Computed values

Si2N2O (Cmc2_1, No. 36), substitutional Ti impurity at the Si site, overall spin moment 2 μB when the defect charge is -2, 1 μB when it is -3, metastable arrangement when it is -2
functional: HISS
remark: one charge is never the lowest (negative U); such values missed their lab check
emission width at 0 K (electron capture at charge -2): 0.72 eV
emission width at 0 K (hole capture at charge -3): 0.66 eV

homogeneous gas reaction in which CoH(PF3)3 oxidatively adds H2 to afford CoH3(PF3)3
functional: r2SCAN-D4//ωB97X-D3(BJ)
remark: the same calculation in ωB97M-V missed its lab check on transition metals' reaction enthalpies
reaction enthalpy at 298 K: -94.1 kJ/mol

amorphous Ga-Zn oxide (Ga:Zn = 5:1), O atom (bonded to 2 Ga and 1 Zn at 1.81 to 1.93 Å), defect-free, quenched sample 8
functional: HSE06 on r2SCAN geometries
remark: such values missed their lab check; a learned potential made the glass
quadrupole coupling C_Q of ¹⁷O: 5.84 MHz

(0001) face of beta-Si3N4 carrying 6.0 NH2 sites and 6.0 NH sites per nm², band of the antisymmetric Si-N stretch of NH bonded to two Si (2 modes per cell) at the reacting site before the step N-H* + MoF6 → N-MoF5* + HF, cell area 1.5 nm²
functional: r2SCAN+rVV10
remark: such values missed their lab check in r2SCAN+rVV10; other bonds also changed, which the equation doesn't show; less sure, as it couples to atoms that were held
harmonic wavenumber of the band's lowest mode: 944 cm-1
harmonic wavenumber of the band's highest mode: 952 cm-1
harmonic wavenumber (as seen by a field normal to the surface): 952 cm-1
harmonic wavenumber (as seen by a field parallel to the surface): 946 cm-1

amorphous In-Ga-Zn-O (In:Ga:Zn = 5:1:3), O atom (bonded to 3 In; 3.99 Å from the defect) at interstitial H (charge -1; as H on metal; nearest metals Zn at 1.7 Å, In at 1.9 Å, Zn at 2.6 Å, In at 3.2 Å and In at 3.3 Å)
functional: LAK on r2SCAN geometries
remark: such values missed their lab check; a learned potential made the glass; usually not the lowest form at this charge; includes a lasting rearrangement of the glass
quadrupole coupling C_Q of ¹⁷O: 3.73 MHz

clean α-Al2O3(1-102) surface, etch step (*F)2(*O)(*OH)2AlF → the surface without it + AlF3(g) (AlF3 leaving; once the site has reacted with 3 HF), 1.22 nm² surface cell
functional: rev-vdW-DF2//r2SCAN+rVV10
remark: not checked against measurements; it's only for a move to another site; other bonds change too
reaction energy (to the adsorbed products, before desorption): 0.36 eV

solid Cu(C8H23Si3)(C11H20N2) (C8H23Si3 has SMILES CC[Si-]([Si](C)(C)C)[Si](C)(C)C, C11H20N2 has SMILES CC(C)(C)n1[c-][n+](C(C)(C)C)cc1), molecular crystal, space group P-1, Z = 2 in the primitive cell
functional: rev-vdW-DF2
remark: this method missed its lab check on differences between like compounds; melting and decomposition are ignored; this method overstates metal-organics' vapor pressures, on average over tenfold; this functional's sublimation energies depend on the pseudopotentials
log10 of the vapor pressure in Pa (25 °C): -6.8
log10 of the vapor pressure in Pa (125 °C): -0.3
log10 of the vapor pressure in Pa (175 °C): 1.9
log10 of the vapor pressure in Pa (225 °C): 3.6
sublimation temperature at a vapor pressure of 1 Torr: 454 K

hexagonal La2O3 (P-3m1), Cr on La's site, net spin 4 μB at charge -1 and 5 μB at charge -2, in a metastable form at charge -1
functional: HISS
remark: one charge is never the lowest (negative U); the spin is unsure; such values missed their lab check
relaxation energy (charge -1, from the geometry of charge -2): 1.61 eV
Huang Rhys factor (charge -1, from the geometry of charge -2): 44
effective phonon energy (charge -1, along the -1/-2 configuration coordinate): 33 meV
relaxation energy (charge -2, from the geometry of charge -1): 1.17 eV
Huang Rhys factor (charge -2, from the geometry of charge -1): 46
effective phonon energy (charge -2, along the -1/-2 configuration coordinate): 21 meV

NbAl3 (I4/mmm, No. 139), Cl bound to the Nb vacancy
functional: PBEsol on rescaled r2SCAN geometries
remark: not checked against measurements
log10 of the vacancies per host atom needed to trap half of the Cl (100 °C): -62.0
log10 of the vacancies per host atom needed to trap half of the Cl (400 °C): -34.4
log10 of the vacancies per host atom needed to trap half of the Cl (800 °C): -21.6

gaseous Cu(hfac)2⁺, triplet, cation of: bis(hexafluoroacetylacetonato)copper
functional: ωB97X-D3(BJ)
remark: a ground state's spin is unsure
Hirshfeld charge on the Cu atom: 0.72 e
least positive Hirshfeld charge on one hexafluoroacetylacetonato ligand: -0.16 e
most positive Hirshfeld charge on one hexafluoroacetylacetonato ligand: 0.43 e
Hirshfeld spin population on the Cu atom: 0.69
lowest Hirshfeld spin population on one hexafluoroacetylacetonato ligand: 0.26
highest Hirshfeld spin population on one hexafluoroacetylacetonato ligand: 1.05

SiO2(101) (α-cristobalite, 4.9 single silanols/nm²), band of the symmetric C-H stretch of CH3 bonded to O (3 modes per cell) at the reacting site after the step Hf-O-H* + Ti(OMe)4 → Hf-O-Ti(OMe)3* + MeOH (earlier: HfCl4 binds at O-H and loses Cl as HCl, then H2O replaces the grafted group's Cl with OH, releasing HCl (three times)), cell area 1.6 nm²
functional: rev-vdW-DF2
remark: such values missed their lab check in r2SCAN+rVV10; the product may have lower forms
harmonic wavenumber (intensity-weighted mean): 2913 cm-1

HfC (Fm-3m, No. 225), neutral Hf vacancy, chemical potentials bounded by the elemental phases or spontaneous vacancy formation, competing compounds not considered
functional: r2SCAN meta-GGA
remark: not checked against measurements; the vacancy reconstructs
formation energy (Hf-rich): 8.29 eV
formation energy (C-rich): 6.85 eV

NiSi (Pnma), MnP-type structure, axes b < a < c, in uniaxial strain normal to (010), lateral lattice held
functional: DFT (PBEsol)
remark: not well converged with the k-mesh, so an early peak may not be real; past the first instability in r2SCAN
true tensile stress (at 15% tensile strain): 27.3 GPa
true tensile stress (at 18% tensile strain): 30.2 GPa
true tensile stress (at 21% tensile strain): 32.4 GPa
true tensile stress (at 24% tensile strain): 34.2 GPa
true tensile stress (at 27% tensile strain): 35.5 GPa
true tensile stress (at 30% tensile strain): 36.4 GPa

reaction Pt(CH3)3(Cp)* + O* → Pt(CH3)3* + cyclo[CH(O)CHCHCHCH]* on Pt(111)
functional: optB88-vdW//rev-vdW-DF2
remark: this method puts whole depositions too far uphill
reaction energy (each species adsorbed separately): -2.21 eV

otherwise bare Ge(001)-(2×1), reaction CH2* → CH* + H* (decomposition of an adsorbed fragment; the group's H moves to a surface Ge atom that is bonded to its site) bridging neighbouring atoms of two dimers in one row (Ge and Ge), 2.56 nm² surface cell
functional: r2SCAN+rVV10
remark: other bonds change too; the surface rearranged as it relaxed
length of the new H-Ge bond in the product: 1.54 Å

isolated slab with 6 metal-atom layers built from bulk ferroelectric Pca21 Hf0.5Zr0.5O2 in the (001) orientation, each surface takes up 2 H2O per 26 Å² cell, polar direction c, Hf and Zr ordered in alternate layers, face polarities refer to the film as cut
functional: HSE06 on r2SCAN+rVV10 geometries
remark: not checked against measurements; the film left that phase as it relaxed, and what it became depends on the search
excess energy per surface area (mean of both faces, relative to the crystal and free H2O at 0 K): -0.160 J/m²
energy relative to the bulk monoclinic (P21/c) phase and free H2O at 0 K: 23.2 meV per cation

S at the Ir(111)/N-terminated wurtzite AlN(000-1) coincidence interface, area per solute 0.77 nm², supercell with 4:3 surface cells, rotation angle 30°, in-plane strains in AlN of 1% and 1%
functional: RPBE
remark: the same calculation in r2SCAN missed its lab check; an idealized interface, with no sites tried inside the AlN; the fracture surfaces are metastable
Rice-Wang change in the work of separation per solute atom (negative if embrittling) (solute on the Ir fracture surface): -3.32 eV

monoclinic ZrO2 (P21/c), Cl on O's site next to Sc on Zr's site, charge -1, spin 1/2, on the O site with 3 Zr at a mean 2.09 Å, about C1 symmetry, nucleus: Sc with 6 O at 2.03 to 2.61 Å and 1 Cl at 2.40 Å, part of the defect, 4.63 Å from the atom with the most spin
functional: PBEsol on HSE06 geometries
net spin on the atom (in its Voronoi cell): 0.001 electrons

zinc-blende ZnTe, substitutional Mo impurity at the Zn site
functional: r2SCAN+rVV10
remark: this charge state isn't settled
distance from the Mo atom to its nearest neighbour, Zn (charge -2): 2.62 Å
displacement of the Mo atom from the lattice site (charge -2): 2.66 Å

the reaction HCHO* → HCO* + H* on Mo(110) precovered with 6.2 I per nm², 1.12 nm² cell
functional: harmonic transition-state theory on RPBE//rev-vdW-DF2
remark: any barrier to entering the layer is left out
log10 of the reaction probability per collision from the gas (300 °C, if the layer doesn't block it): -4.5

β-phase ZrF4(100), reaction Zr(OH)2* + F* + H2O(g) → Zr(OH)3* + HF(g) at a top Zr atom (originally bonded to 6 F), 1.54 nm² surface cell
functional: RPBE//r2SCAN+rVV10
remark: not checked against measurements
reaction energy of the ligand's uptake: 0.51 eV

Ge atom at the [1-210]-axis symmetric tilt grain boundary on the (10-13) plane of hcp Ru, on the most open Ru site of the GB, 1 solute/0.67 nm²
functional: r2SCAN meta-GGA
remark: this method missed its lab check
segregation energy from a substitutional site in bulk Ru (negative if bound): -0.34 eV

H-capped 4H-SiC(11-20), neutral O atom on C's site, 1.07 nm² supercell
functional: r2SCAN+rVV10
remark: includes a rearrangement of the surface; its k-points omit Γ, so the gap may be too wide
highest occupied level of the slab (with O in the top atomic layer, relative to vacuum): -5.25 eV
lowest unoccupied level of the slab (with O in the top atomic layer, relative to vacuum): -1.84 eV
highest occupied level of the slab (with O in the second atomic layer, relative to vacuum): -4.91 eV
lowest unoccupied level of the slab (with O in the second atomic layer, relative to vacuum): -2.06 eV

hydroxylated monoclinic HfO2(001), with 7.6 bridging OH per nm², recoil ejection of O from the surface, kick along the outward normal to the O atom, which has 2 O-Hf bonds to the surface and lies 0.78 Å below the highest atom, 1.06 nm² cell at 0 K
functional: r2SCAN meta-GGA
mean length of its O-Hf bonds to the surface (before the kick): 1.98 Å
Bader charge of the kicked O (before the kick): -1.24 e
mean Bader charge of the Hf bonded to it (before the kick): 2.61 e

gas-phase ligand-exchange intermediate (reactants WBr5 + AlI3, products WBr4I + AlBrI2), doublet, with both the old and the new bonds
functional: ωB97X-D3(BJ)
Al-Br distance (bond that the reaction forms): 2.39 Å
Al-Br Mayer bond order (bond that the reaction forms): 0.75

the aqueous cleavage of the Si-O bond of Si(OH)3-OH by H3PO4, 2 further explicit waters, etchant at 1 mol/L, an alternative to the lowest path found, associative path
functional: PBE0-D3(BJ)/SMD//B3LYP-D4
remark: this method missed its lab check
Gibbs energy barrier at 25 °C (largest rise from the reactants or any minimum reached first): 50.4 kJ/mol

a shorted capacitor of wurtzite Al0.86Sc0.14N (0001) between Ta-ended TaN(111) electrodes, 8 cation planes thick, ordered alloy with zigzag chains of the rarer cation, rock-salt TaN strained to fit the film, abrupt single-domain model
functional: r2SCAN+rVV10
remark: not checked against measurements
lower principal strain of the electrode to fit the film (positive if tensile): 2.0 %
higher principal strain of the electrode to fit the film (positive if tensile): 2.3 %

aqueous cleavage of the Si-H bond of Si(OH)-H on an edge of a ten-atom cage cut from silicon and capped with H, as on a (100) face (a cluster model of silicon) by F⁻ with NH4⁺, associative route in 1 M pre-associated etchant with 3 extra explicit solvent waters
functional: r2SCAN-D4/SMD//B3LYP-D4
remark: this method missed its lab check; the vibrations don't confirm a saddle
Gibbs energy of the first transition state relative to the separated reactants (Si-F forms, 25 °C): 44.8 kJ/mol

amorphous oxide of In and Ga in the atomic ratio 1:1, O atom (bonded to 2 In and 2 Ga; to 1 In and 2 Ga without the defect; 3.94 Å from the defect) at an O vacancy (charge +2; the missing O was bonded to 1 In and 2 Ga; nearest metals In at 2.2 Å, Ga at 2.4 Å, Ga at 2.8 Å, In at 2.9 Å and In at 3.4 Å)
functional: LAK on r2SCAN geometries
remark: such values missed their lab check; a learned potential made the glass; includes a lasting rearrangement of the glass; the sign means little, as η is near 1
quadrupole coupling C_Q of ¹⁷O: -1.99 MHz

H interstitial in amorphous In-Ti-O (In:Ti = 5:1), sample average
functional: HISS + transition-state theory with r2SCAN prefactors
remark: a learned potential made the glass; the activation energy is too high, to judge by measurements on In-Ga-Zn oxides
log10 of the defect's diffusivity in cm²/s (charge +1, at 100 °C): -19.6
log10 of the defect's diffusivity in cm²/s (charge +1, at 200 °C): -15.6
log10 of the defect's diffusivity in cm²/s (charge +1, at 300 °C): -13.0
log10 of the defect's diffusivity in cm²/s (charge +1, at 400 °C): -11.2

ZrN (Fm-3m, No. 225), nickel on a zirconium site at a coherent twin boundary on (111) passing through the cation plane
functional: r2SCAN meta-GGA
Bader charge of Ni (on the site nearest the fault plane): 0.31 e
distance from Ni to its nearest atom (on the site nearest the fault plane): 2.032 Å
Bader charge of Ni (far from the fault): 0.36 e
distance from Ni to its nearest atom (far from the fault): 2.001 Å
relaxation volume (far from the fault): -0.7 Å³

the aqueous cleavage of the Si-N bond of Si(NHSiH3)2(OH)-NHSiH3 (a cluster model of silicon nitride) by water (helped by acetic acid), 3 further explicit waters, etchant at 1 mol/L, associative path
functional: ωB97M-V/SMD//B3LYP-D4
remark: this method missed its lab check; the change with temperature is unreliable; ωB97M-V's Si-N barriers are far below those from measured etch rates
Gibbs energy barrier at 80 °C (largest rise from the reactants or any minimum reached first): 71.8 kJ/mol
log10 of the Eyring rate per bond in s⁻¹ (80 °C, 1 mol/L of etchant): 2.2